First-principles data

HISS predicts that a vacancy of In in bixbyite In2O3 (Ia-3) (on the In site with 6 O neighbours at a mean 2.18 Å, net spin 1 μB at charge -2 and 0 μB at charge -3, in a metastable form at charge -2) (remark: one charge is never the lowest (negative U); the host also self-traps holes; from an extrapolated curve; such barriers missed their lab check, and real ones can be far lower) has a classical h⁺ capture barrier (CCD curve crossing, q_initial = -3) of 0.26 eV. DFT (PBEsol) predicts that the band of the bend of OH bonded to two Zr (the higher in wavenumber of 2 such; 3 modes per cell) on hydroxylated monoclinic ZrO2(-111), with 2.3 terminal OH, 2.3 bridging OH and 2.3 H2O per nm² (1.3 nm² cell) (remark: not checked against measurements) has an IR intensity per cell from the dynamic dipole normal to the surface of 5.1 km/mol. r2SCAN meta-GGA predicts that B at a vacancy trap on the N sublattice of TiN (Fm-3m, No. 225) (B coordinated by 6 Ti) has a B LVM energy (lowest of 3 modes, fixed host) of 87 meV, an intermediate ħω of the three localized B modes in a rigid host lattice of 87 meV and a highest vibrational mode energy ħω of B (host atoms fixed) of 87 meV. r2SCAN meta-GGA gives the Σ21 (4-21)[11-2] symmetric tilt grain boundary in CsCl-type RhAl (remark: not checked against measurements) a separation work of 3.04 J/m². r2SCAN meta-GGA predicts that an O atom (bonded to 2 In, 1 Ga and 1 Zn; 2.47 Å from the defect) at interstitial H (charge -1; as H on metal; nearest metals Ga at 1.8 Å, In at 2.0 Å, Ga at 2.9 Å, In at 2.9 Å and In at 3.0 Å) in InGaZnO4 in the amorphous phase (remark: not checked against measurements; a learned potential made the glass; usually not the lowest form at this charge; without the cell's charged background, about 0.2 eV higher per unit of positive charge; with the core hole its sign may differ) has an initial-state O 1s core-level shift (CLS) from the mean O binding energy in the defect-free film of 0.04 eV and an initial-state oxygen 1s core-electron binding energy minus that of the same atom without the defect of -0.20 eV. DD-PBE0 on HSE06 geometries predicts that a nitrogen-for-oxygen substitution paired with a hydrogen interstitial in α-Al2O3 (charge +1, spin 1/2, about C1 symmetry, nucleus: N with 1 H at 1.03 Å and 4 Al at 1.93 to 2.22 Å, part of the defect and with the most spin) has an isotropic ¹⁴N hfcc of 18.7 MHz, an axial part b of the ¹⁴N hyperfine interaction (A∥ = a_iso + 2b) of 36.7 MHz, a ¹⁴N quadrupole coupling constant e²qQ/h of 5.12 MHz and a net unpaired spin inside the atomic Voronoi polyhedron of 0.687 electrons. scalar-relativistic r2SCAN predicts that a single gas-phase pair of neutral Mg and P atoms (lowest electronic state found, positive when P carries the partial positive charge) has a dipole moment at a separation of 0.125 Å of 1.55 D, a dipole moment at a separation of 0.15 Å of 1.27 D, a dipole moment at a separation of 0.2 Å of 2.29 D, a dipole moment at a separation of 0.25 Å of 2.37 D, a dipole moment at a separation of 0.3 Å of 2.09 D and a dipole moment at a separation of 0.35 Å of 0.37 D. r2SCAN+rVV10 predicts that the reaction [C2H3O2]* + CoCp2 → C5H5* + [C2H3O2]Co(C5H5) (CoCp2 = bis(cyclopentadienyl)cobalt) at a full inhibitor layer of acetic acid (bound by AcOH + OH* → C2H3O2* + H2O; 0.7 per nm²) on methyl-functionalized amorphous SiO2 (model of SiOCH) with 2.8 Si-CH3/nm² and 1.4 OH/nm² (cell footprint 1.45 nm²) (remark: not checked against measurements; one patch of a glass that a learned potential made; the slab may have a lower form) has a reaction energy between isolated reactants and isolated products of 1.46 eV. r2SCAN+rVV10//rev-vdW-DF2 gives an adlayer of atomic Ir on Al/Ir-terminated IrAl(110) (1.02 nm² cell) (remark: not checked against measurements) an adsorbate formation energy averaged over the layer, 1.0 nm⁻², taking Ir(s) as the zero of energy for Ir of 1.82 eV and an adsorbate formation energy averaged over the layer, 15.6 nm⁻², taking Ir(s) as the zero of energy for Ir of 0.35 eV. a collision-limit estimate on CCSD(T)//PBE0-D3(BJ) gives the gas-phase reaction Ti(NMe2)3(OtBu) → Ti(NMe2)2(OtBu) + NMe2 (remark: not checked against measurements) a log10 k∞ (s⁻¹), upper bound, 200 °C of -17.3, a log10 k∞ (s⁻¹), upper bound, 300 °C of -10.8 and a log10 k∞ (s⁻¹), upper bound, 400 °C of -6.2. transition-state theory on ωB97M-V//r2SCAN+rVV10 predicts that the reaction HfCl4 → HfCl3* + Cl* on hydroxylated h-La2O3(0001) with 10.0 OH nm⁻² (1.20 nm² periodic slab, gas held at 10 Pa) (remark: r2SCAN+rVV10 missed its lab check on sticking probabilities; includes a rearrangement of the surface; other bonds change too; the slab has a lower form; the surface has many forms, and lower ones may exist) has an Arrhenius activation energy Ea with the adsorbed state as initial state, T = 250 °C of 0.73 eV, a log10 of the surface reaction rate constant relative to the adsorbed state, k in s⁻¹, T = 250 °C of 5.9 and a log10 of forward reaction events per site per second at 250 °C, disregarding the reverse reaction of 4.1. HSE06 hybrid DFT gives a silicon-for-hafnium substitution paired with an oxygen vacancy defect in monoclinic HfO2 (charge -1, spin 1/2, on the O site with 3 Hf at a mean 2.08 Å, about C1 symmetry, nucleus: Hf with 7 O at 2.03 to 2.25 Å, 3.41 Å from the atom with the most spin) (remark: the isotropic part lacks core polarization) an isotropic hyperfine coupling constant of ¹⁷⁷Hf of 17.4 MHz and an axial part (A∥ − A_iso)/2 of the ¹⁷⁷Hf hyperfine tensor of 0.85 MHz. transition-state theory on rev-vdW-DF2//r2SCAN+rVV10 predicts that Mo(C6H6)2 adsorbed on β-Si3N4(0001) with 6.0 OH/nm² and 6.0 NH/nm² (cell footprint 1.50 nm²) (remark: not checked against measurements; a structure isn't fully relaxed; the slab has a lower form) has an Arrhenius activation energy Ea,des for desorption of the intact molecule, T = 250 °C of 0.46 eV, a log10 of the rate constant for non-dissociative desorption in s⁻¹ at 150 °C of 11.1, a log10 of the rate constant for non-dissociative desorption in s⁻¹ at 250 °C of 12.1 and a log10 of the rate constant for non-dissociative desorption in s⁻¹ at 350 °C of 12.8. r2SCAN+rVV10 predicts that a vacancy of Se beside a vacancy of Se in the same plane in free-standing monolayer SnSe (puckered) has a thermodynamically stable charge state with the Fermi level at mid-gap of 0.00 e. HSE06 hybrid DFT gives V_O near the SiO2/GaN(1-100) interface (at a depth of 3.5 Å in amorphous SiO2 from interface 2, 2-fold coordinated by Si) (remark: one site in one model; a metastable level; this method missed its lab check; includes rebonding) a Franck–Condon (vertical) charge transition level, +1 → +2, above the GaN valence band edge of 0.15 eV, an E_relax after vertical transition (+1 → +2) of 2.49 eV and a ΔQ = (Σ mi ΔR_i²)^½ between charge states +2 and +1 of 14.0 amu^½ Å. RPBE ΔSCF on r2SCAN+rVV10 geometries gives a Cl atom (bonded to Hf, and to Ru of the surface; one of 3 alike) of intact adsorbed HfCl4 on Ru(0001) (clean surface) (adsorption density 0.99 nm⁻²) (remark: not checked against measurements) a Cl 2p3/2 binding energy plus the adsorbate-free surface's work function minus the 2p3/2 binding energy of Cl bonded to Hf in gaseous HfCl4 of -2.56 eV. r2SCAN-D4//ωB97X-D3(BJ) gives the Ir(PF3) + H channel of gas-phase IrH(PF3) dissociation (remark: not checked against measurements; includes a large, rough spin-orbit shift) a D_0 of 2.81 eV. B2GP-PLYP-D3(BJ)//ωB97X-D3(BJ) gives the gas-phase dissociative ionization e⁻ + InH2(iPr) → InH(iPr) + H⁺ + 2 e⁻ (remark: not checked against measurements) a thermochemical threshold Eth(0 K) of 16.43 eV. r2SCAN meta-GGA gives Zn and Ti co-doped wurtzite Al0.67Sc0.33N (2.08% and 2.08% of cation sites, respectively) (stress-free, Al30Sc16TiZnN48 SQS supercell, one configuration) (remark: the same calculation in r2SCAN+rVV10 missed its lab check) a squared thickness-mode coupling factor k_t² of 20.7 %. r2SCAN-D4//ωB97X-D3(BJ) predicts that the gas-phase reaction H2O + Si(OH)3(Si(OH)3) → SiH(OH)3 + Si(OH)4 (second reactant: a molecular model of an oxygen vacancy, which is an Si-Si bond; surface modeled: silica) (remark: not checked against measurements) has an activation enthalpy at 298 K relative to the separated reactants on the singlet surface of 111.7 kJ/mol. HSE06-D3(BJ)//r2SCAN+rVV10 predicts that the reaction La* + 3 Cl* + 3 H2(g) → La vacancy + LaH3(g) + 3 HCl(g) at a top La atom (originally bonded to 8 Cl) on LaCl3(10-10) (1.96 nm² cell) (remark: r2SCAN+rVV10 missed its lab check on which materials etch) has an overall reaction energy, normalised to the number of atoms removed of 12.28 eV. PBE0-D3(BJ)//ωB97X-D3(BJ) predicts that gaseous MoCl3(OEt) (name: trichloro(ethoxo)molybdenum) (remark: not checked against measurements) has a vertical ionization energy of 8.28 eV, an adiabatic IE of 7.92 eV, a vertical electron affinity of 1.34 eV, an EA_adiab of 2.28 eV and a VDE of the anion of 3.15 eV. HSE06-D3(BJ)//r2SCAN+rVV10 with a ωB97M-V cluster correction gives the etch step (*Si)3Si(OH) + HCl(g) → (*Si)3SiCl + H2O(g) (HCl replacing OH) on Si(111), with one OH on each top Si atom (1.15 nm² cell) (remark: r2SCAN+rVV10 missed its lab check on barriers; a higher saddle may lie on the way; a lower path may exist; the saddle covers only a later part of the step) a ΔE‡ relative to the initial state of the path of 0.55 eV and a transition-state energy minus the sum of the isolated reactant energies of 0.12 eV. r2SCAN meta-GGA gives P at the coincidence interface of Cu(111) with Ta-terminated WC-type TaN(0001) (substituting on the most open Cu site, one solute atom per 0.66 nm², matched at 4:3 surface cells, rotated by 30°, TaN strained by -0.6% and -0.6%) (remark: not checked against measurements; an idealized interface, with no sites tried inside the TaN) a segregation energy ΔE_seg from a bulk Cu substitutional site (negative if bound) of -0.68 eV. HSE06-D3(BJ)//r2SCAN+rVV10 predicts that the reaction Hf(hfac)3* + Hhfac(g) → Hf(hfac)4* + H* (on O) at a top Hf atom (originally bonded to 6 O) on bare monoclinic HfO2(-111) (1.31 nm² cell) (remark: not checked against measurements; a state may be metastable; crowded by its periodic images) has a reaction energy of the ligand uptake step of -0.82 eV. r2SCAN meta-GGA predicts that tetragonal (P42/nmc) Hf0.5Zr0.5O2 with Sn on 6.25% of the cation sites and uncompensated vacancies on 1.56% of the O sites (stress-free, one quasi-random Hf15Zr15Sn2O63 cell) (remark: not checked against measurements; the tetragonal cell is distorted, and is tetragonal only on average) has an ε∞ (mean) of 4.94. optB88-vdW//rev-vdW-DF2 predicts that Al(CH3)2Cl* dissociation to Al(CH3)2* + Cl* at the (110) surface of molybdenum (remark: the same calculation in rev-vdW-DF2 missed its lab check; it probably has a faster way to split) has a forward barrier Ea,fwd, referenced to the adsorbed reactant of 0.01 eV and a transition-state energy referenced to the vapor-phase reactant of -1.95 eV. HSE06-D3(BJ)//r2SCAN+rVV10 with a ωB97M-V cluster correction gives the reaction SiCl2(g) → SiCl2* (addition to dangling bonds; the Si atom bridges the two sites) at the two atoms of one dimer (bare Ge and bare Ge) on otherwise Cl-passivated Si(001)-2×1 surface (cell cross-section 2.36 nm² parallel to the surface) (remark: not checked against measurements) a ΔE_rxn from the separated reactants to the product of -1.92 eV. scalar-relativistic r2SCAN gives a single gas-phase pair of neutral Ne and Bi atoms (spin-polarized (unrestricted), lowest state found) a number of spin-up minus spin-down electrons with the atoms 2 Å apart of 3, a number of spin-up minus spin-down electrons with the atoms 2.2 Å apart of 3, a number of spin-up minus spin-down electrons with the atoms 2.4 Å apart of 3, a number of spin-up minus spin-down electrons with the atoms 2.6 Å apart of 3, a number of spin-up minus spin-down electrons with the atoms 2.8 Å apart of 3 and a number of spin-up minus spin-down electrons with the atoms 3 Å apart of 3. LC-ωPBE-D3(BJ)/SMD//B3LYP-D4 gives the aqueous cleavage of the Si-H bond of SiH(SiH3)2-H (a cluster model of silicon) by NH3 (3 further explicit waters, etchant at 1 mol/L, an alternative to the lowest path found, direct path with no adduct) (remark: this method missed its lab check) a Δ‡G at 25 °C (greatest increase from the reactants or any preceding local minimum) of 164.4 kJ/mol. ωB97M-V//ωB97X-D3(BJ) gives O atom elimination from CrOCl3 upon gas-phase electron capture to leave the CrCl3⁻ anion (remark: not checked against measurements; unsure, as CCSD(T) disagrees) a thermochemical threshold Eth(0 K) of -0.31 eV. ωB97M-V//PBE0-D3(BJ) in PySCF gives the gas-phase reaction BCl3(PH3) → BCl3 + PH3 (remark: this method missed its lab check) a bond strength as the dissociation enthalpy at T = 298 K of 20.4 kJ/mol.